Calculated properties

Q: What does ωB97X-D3(BJ) give for gaseous Fe(CO)4(PF3) (name: tetracarbonyl(trifluorophosphine)iron)?
A: The zero-point energy is 1.248 eV.

Task: estimate the B3LYP-D4/C-PCM result for the reaction of H2O2 with WO2(OH)–OWO2OH (model compound for WO3) in water that cleaves the W–O linkage but not the reagent's O–O bond (3 additional explicit waters, etchant concentration 1 mol/L, via initial coordination of the entering group to the metal) (remark: this method missed its lab check; the metal has fewer neighbors than in many solids, so may react far more easily than its film; the metal may hold too few waters; ωB97M-V's barriers on metals are below measured ones; forms with a further bridge, which can be much lower, were left out).
Answer: Gibbs energy rise at 25 °C (between the two points that set ωB97M-V's barrier) 44.4 kJ/mol

Q: What does harmonic transition-state theory on RPBE//rev-vdW-DF2 give for Si3H8(ads) → SiH3SiH2SiH2(ads) + H(ads) on Si-terminated CoSi2(111), iPr-amd-precovered at 1.3 nm⁻² (1.49 nm² cell, iPr-amd: N,N'-diisopropylacetamidinate)?
A: The log10 of the backward rate constant in s⁻¹ (300 °C, per site at unit coverages) is 3.9 and the log10 of the reaction probability per collision from the gas (300 °C, if the layer doesn't block it) is -20.9.

Q: What does r2SCAN on r2SCAN+rVV10 geometries give for a Cl atom (in Cl3Si; bonded to Si; Cl-Si 2.06 Å; one of 2 alike) of the adsorbed product of the step Si2Cl6 → SiCl3* + SiCl3* (SiCl3 = trichlorosilyl) on bare InP(110) (coverage 0.68 per nm²) (remark: the product may have lower forms)?
A: The Bader charge of Cl (ground state) is -0.74 e, the Bader charge of Cl (with the core hole, counting its charge) is 0.00 e, the adsorbate's gain of Bader electrons with the core hole (which overstates the charge transfer) is 0.30 and the range of the initial-state Cl 2p3/2 shifts over the like atoms (highest less lowest) is 0.08 eV.

Task: estimate the HISS result for a defect pair of Si on the C site and a substitutional Al impurity at the Si site (SiC–AlSi) in 4H-SiC [No. 186] (on the quasi-cubic site of C and the quasi-cubic site of Si, net spin 1 μB at charge 0 and 0 μB at charge -1) (remark: the pair isn't bound at some charges; such values missed their lab check).
Answer: vertical emission energy if radiative (electron capture at charge 0) 1.46 eV, vertical photoionization energy (electron release from charge -1) 2.42 eV, vertical emission energy if radiative (hole capture at charge -1) 1.26 eV and vertical photoionization energy (hole release from charge 0) 2.22 eV

Q: What does DD-PBE0 give for H interstitial in an amorphous In-Al mixed oxide (In:Al = 2:1 by moles of metal) (over 12 sampled electron-trap-capable sites, EC − EF = 0 eV) (remark: a learned potential made the glass; not checked against measurements)?
A: The share of sites whose stable charge is +1 is 58 % and the share of sites whose stable charge is -1 is 42 %.

Q: What does r2SCAN give for an O atom (bonded to 2 In and 2 Zn; 3.43 Å from the defect) at an O vacancy holding two H (charge 0; as two H on metals; the missing O was bonded to 2 In and 1 Zn; nearest metals Zn at 1.8 Å, In at 1.9 Å, In at 2.4 Å, In at 3.1 Å and Zn at 3.6 Å) in a-InZnO (In:Zn = 1:2) (remark: such values missed their lab check; a learned potential made the glass)?
A: The quadrupole coupling C_Q of ¹⁷O is 1.60 MHz and the field-gradient asymmetry η is 0.63.

Q: What does transition-state theory on rev-vdW-DF2 on r2SCAN+rVV10 geometries give for one triplet O2 molecule in GeSe2 (amorphous) (remark: not checked against measurements; a learned potential made the glass; the search can miss sites where the gas takes an electron or reacts; uncertain by an order of magnitude or more; a real film may be far more permeable; in some cells the top is approximate, as no saddle converged)?
A: The log10 of the permeability in mol/(m s Pa) (dilute gas, 25 °C, median over 5 cells) is -22.5, the log10 of the permeability in mol/(m s Pa) (dilute gas, 200 °C, median over 5 cells) is -19.6 and the log10 of the permeability in mol/(m s Pa) (dilute gas, 400 °C, median over 5 cells) is -18.0.

Q: What does r2SCAN+rVV10 give for polar orthorhombic ZrO2 with Ti substituting for 12.5% of the cations ((001) epitaxial film, biaxial strain of -2%, alloy modelled by one Zr28Ti4O64 SQS, spatially uniform switching via a tetragonal structure) (remark: not checked against measurements)?
A: The switching barrier is 53.8 meV per formula unit, the energy of the reversed state relative to the start, with the dopants left in place is 2.7 meV per formula unit and the spontaneous polarization (half the charge switched along c) is 62.3 μC/cm².

Q: What does LAK with a full core hole on r2SCAN geometries give for an O atom (neighbours Zn at 1.96 Å (which has 4 O), Zn at 1.97 Å (4 O), Zn at 2.04 Å (4 O), Zn at 2.05 Å (4 O)) in a-GaZnO (Ga:Zn = 1:5) (pristine structure from quench run 6, 1 eV line broadening, absolute energy scale set by the measured peak of ZnO) (remark: not checked against measurements; a learned potential made the glass)?
A: The peak cross-section of the O K-edge absorption (1st of 4 peaks) is 1.14 Mb, the peak cross-section of the O K-edge absorption (2nd of 4 peaks) is 1.14 Mb, the peak cross-section of the O K-edge absorption (3rd of 4 peaks) is 0.44 Mb and the peak cross-section of the O K-edge absorption (4th of 4 peaks) is 0.54 Mb.

Q: What does r2SCAN+rVV10 give for a gain peak (mostly the C-H stretch of CH2 bonded to C and N) in the infrared difference spectrum (after less before, reacting groups only, field normal to the surface, 20 cm-1 line width) of the step Si-H* + Hf(NEtMe)4 → Si-Hf(NEtMe)3* + HNEtMe on Si(100)-(2×1):H with one H bonded to each Si of every dimer (A_cell = 1.2 nm²) (remark: the product may have lower forms)?
A: The harmonic wavenumber is 2949 cm-1.

Q: What does optB86b-vdW on r2SCAN geometries give for Na on Pd's site in Pd2Si [P-62m] (the lowest of the inequivalent sites) (remark: not checked against measurements)?
A: The solution energy (against bulk Na and bulk Pd) is 0.94 eV.

Task: estimate the r2SCAN ΔSCF on r2SCAN+rVV10 geometries result for a surface O atom (bonded to 2 Hf, and to Cl of the adsorbate; 0.1 Å above the adsorbate-free surface's top heavy atom) beside intact adsorbed Cl2 on bare m-HfO2(001) surface (at a coverage of 0.95/nm²) (remark: its lab check passed, but had no case like this; the surface is metastable, as it has a lower form; partly dissociated, with a bond stretched by over 18%; at best metastable, as a reacted form is lower; a bond of the surface opens).
Answer: core-level O 1s binding energy (from the vacuum level of the adsorbate-free surface, calibrated to one measured line) 536.81 eV, core-level O 1s binding-energy shift (relative to the substrate's own line) 0.76 eV, initial-state part of the O 1s shift (relative to the substrate's own line) 1.21 eV and final-state (screening) part of the O 1s shift (relative to the substrate's own line) -0.45 eV

Task: estimate the r2SCAN result for P on Si's site with added H near the interface of SiO2 on Si(001) (7.8 Å into the Si from interface 1) (remark: one site in one model; the passivant doesn't stay bonded at the defect; this method missed its lab check).
Answer: Si-H bond length (charge state 0) 1.622 Å, harmonic Si-H stretch wavenumber (charge state 0) 1355 cm-1, harmonic Si-D stretch wavenumber (charge state 0) 975 cm-1 and anharmonic Si-D stretch wavenumber (charge state 0) 909 cm-1

Task: estimate the HSE06 result for S on Ge's site next to Sn on Ge's site in diamond-cubic Ge [Fd-3m] (net spin 0 μB at charge +2 and 1 μB at charge +1).
Answer: transition level above valence band (+2/+1) 0.33 eV and transition level below conduction band (+2/+1) 0.47 eV

Task: estimate the PBEsol ΔSCF on r2SCAN geometries result for a defect pair of a substitutional P impurity at the Si site and a substitutional F impurity at the O site (PSi–FO) in HfSiO4 [No. 141] (charge 0, atom: F with 2 Hf at 2.06 to 2.20 Å and 2 O at 2.38 to 2.46 Å, part of the defect) (remark: such values missed their lab check, which had only other elements).
Answer: core-level F 1s binding-energy shift (relative to F on O's site at charge +1) -3.10 eV

Q: What does rev-vdW-DF2 give for the band of the antisymmetric Si-C stretch of CH3 bonded to Si (mixed with the rock of CH3 bonded to Si; one mode per cell) at the reacting site after the step O-H* + SiMe2(NMe2)2 → O-SiMe2(NMe2)* + HNMe2 on hydroxylated α-Al2O3(0001) slab bearing 15.3 bridging OH per square nanometer of surface (A_cell = 1.4 nm²) (remark: the product may have lower forms)?
A: The mean length of the stretching bonds is 1.885 Å.

Task: estimate the r2SCAN result for diffusion of the Mo self-interstitial along the coincidence interface of tetragonal MoSi2(110) with Ti-terminated TiN(111) (periodic interface cell with 4:9 surface cells, 0.1° between the lattices, TiN strain 0.9% × 0.6%) (remark: this method missed its lab check; an idealized interface; may depend on the cell's width; the defect's lowest form includes an antisite, and might come apart).
Answer: segregation energy from the same defect in bulk MoSi2 (negative if bound) -2.84 eV

Task: estimate the rev-vdW-DF2 result for CH3CH2OH adsorbed on Mo(110) precovered with 3.6 PF3 per nm² (1.12 nm² cell).
Answer: shortest bond from adsorbate O to surface Mo 2.35 Å, C-H bond length within the adsorbate 1.10 Å, C-C bond length within the adsorbate 1.51 Å, C-O bond length within the adsorbate 1.50 Å and O-H bond length within the adsorbate 0.99 Å

Q: What does HISS give for a Ge dangling bond with three Ge back-bonds in the near-interface region of Ge(001) covered by HfO2 (0.7 Å into the Ge from interface 2, the lower (001) face of Ge against HfO2, total charge +1, reaction: Ge-H → bare Ge + H in a nearby bond) (remark: one path at one site in one model; an end point may not be fully relaxed; the path dips below its end; a carrier stays in the bands, so the reacting atoms have another charge; not checked against measurements)?
A: The reverse barrier is 0.39 eV and the reaction energy (final less initial state) is 1.52 eV.

Task: estimate the ωB97M-V//ωB97X-D3(BJ) result for the gas-phase dissociation AsMe2(NiPr2) → AsMe2 + NiPr2 (remark: not checked against measurements).
Answer: bond dissociation energy at 0 K 2.36 eV

Task: estimate the transition-state theory on RPBE//r2SCAN+rVV10 result for the reaction Sb(CH3)3(g) → Sb(CH3)2* + CH3* (dissociative adsorption; Sb(CH3)2 goes to the P atom and CH3 to the Ga atom) at two bonded surface atoms (bare Ga and bare P) on bare (110) face of GaP (lateral cell size 1.25 nm²) (remark: r2SCAN+rVV10 missed its lab check on barriers; a higher saddle may lie on the way).
Answer: log10 of the rate of crossing the barrier in s⁻¹ (from the gas at 1 Torr, per free site, 400 °C) -10.4, log10 of the rate of crossing the barrier in s⁻¹ (from the gas at 1 Torr, per free site, 550 °C) -8.2, log10 of the rate of crossing the barrier in s⁻¹ (from the gas at 1 Torr, per free site, 700 °C) -6.7 and log10 of the rate constant of crossing the barrier in s⁻¹ (from the adsorbed state, 400 °C) -0.1

Q: What does RPBE//r2SCAN+rVV10 give for the etch step (*O)3Si(OH) + HF(g) + H2O(g) → (*O)3SiF + H2O(g) + H2O(g) (HF replacing OH, with H2O as the proton's relay) on amorphous SiO2 with 2.1 OSiMe3 and 2.1 OH per nm² (at the Si that starts bonded to O at 1.60, O at 1.61, O at 1.62 and O at 1.65 Å, whose 1.62 Å bond breaks, 1.45 nm² cell) (remark: r2SCAN+rVV10 missed its lab check on barriers; one patch of a glass that a learned potential made; one site of one small amorphous model)?
A: The activation barrier (from the adsorbed state) is 1.49 eV, the transition-state energy (relative to the separated reactants) is 0.94 eV, the reverse barrier (from the adsorbed products) is 1.20 eV and the overall barrier (largest rise from any state to a later one, desorption included) is 1.49 eV.

Task: estimate the r2SCAN result for In_Si point defect close to the interface of amorphous SiO2 on amorphous InGaZnO4 (5.5 Å deep in the a-SiO2 layer measured from interface 1, bonded to 4 O) (remark: one site in one model; shallow levels aren't counted).
Answer: stable charge with the Fermi level at the VBM of amorphous InGaZnO4 0.00 e and stable charge with the Fermi level at the CBM of amorphous InGaZnO4 -1 e

Task: estimate the PBEsol at r2SCAN's lattice result for a defect pair of a F interstitial defect and a substitutional P impurity at the N site (F_{i}–P_{N}) in wurtzite GaN [No. 186] (charge -1, Cs symmetry, local vibrational mode: the 2nd highest of 9, mostly of atoms other than the defect's F) (remark: the structure may be metastable in r2SCAN).
Answer: harmonic wavenumber 776 cm-1

Q: What does PBEsol ΔSCF on r2SCAN geometries give for a defect pair of a substitutional Sc impurity at the Mg site and a substitutional Na impurity at the Mg site (ScMg–NaMg) in MgO [No. 225] (charge 0, atom: Sc with 6 O at 2.08 to 2.13 Å, part of the defect) (remark: such values missed their lab check, which had only other elements)?
A: The core-level Sc 2p binding-energy shift (relative to Sc on Mg's site at charge +1) is -0.44 eV.

Q: What does optB88-vdW on rev-vdW-DF2 geometries give for an ordered monolayer of the alkyne C8H6 (R-C≡CH → RCC* + ½ H2, R = phenyl) on clean TiN(100) surface (surface density 3.74 molecules per nm², 1 in each cell) (remark: this kind of calculation missed its lab check; such changes were mostly too negative; noisy by about 0.05 eV)?
A: The change in work function on coating is 1.05 eV.

Task: estimate the PBEsol result for diffusion of the pair of substitutional W and a vacancy on Al sites along the Σ5 (310)[001] symmetric tilt grain boundary in CsCl-type IrAl (remark: not checked against measurements; not relaxed in its magnetic state).
Answer: segregation energy from the same defect in bulk IrAl (negative if bound) -1.50 eV

Q: What does PBEsol on HSE06 geometries give for Fe on Si's site in zinc-blende SiGe [F-43m] (an ordered alloy, charge -2, spin 2, about Td symmetry, nucleus: Ge with 4 Si at 2.40 Å, 9.09 Å from the atom with the most spin, mean of 12 alike) (remark: a mean over unlike nuclei or directions)?
A: The net spin on the atom (in its Voronoi cell) is 0.001 electrons.

Q: What does r2SCAN give for a Ga atom (bonded to 4 O; to 5 O without the defect; 2.57 Å from the defect) at an O vacancy (charge 0; the missing O was bonded to 1 In and 2 Ga; nearest metals Ga at 1.8 Å, In at 1.8 Å, Ga at 2.6 Å, Ga at 3.3 Å and Ga at 3.3 Å) in amorphous phase of In-Ga-Zn-O with 1:4:1 cation stoichiometry (remark: such values missed their lab check; a learned potential made the glass; the sign means little, as η is near 1)?
A: The quadrupole coupling C_Q of ⁷¹Ga is 13.7 MHz and the field-gradient asymmetry η is 0.93.

Task: estimate the HSE06 ΔSCF on r2SCAN geometries result for the nearest metal to an H on metal at an O vacancy holding one H (charge +1) in amorphous In-Ga-Zn oxide (In:Ga:Zn = 5:1:3) (remark: not checked against measurements; a learned potential made the glass; without the cell's charged background, about 0.2 eV higher per unit of positive charge).
Answer: core-level Ga 2p binding-energy shift (relative to its element's mean in the defect-free film, mean over 5 sites where that is Ga) 0.43 eV, core-level Ga 2p binding-energy shift (relative to its element's mean in the defect-free film, lowest of 5 sites where that is Ga) 0.21 eV and core-level Ga 2p binding-energy shift (relative to its element's mean in the defect-free film, highest of 5 sites where that is Ga) 0.76 eV

Q: What does HSE06 on r2SCAN+rVV10 geometries give for wz-AlN:Ga,Lu with 12.5% Ga and 12.5% Lu as percentages of all cation sites (zero stress, one Al36Ga6Lu6N48 SQS supercell, best unconstrained minimum-energy path found for switching 48 f.u.)?
A: The theoretical band gap (at the transition state) is 4.20 eV.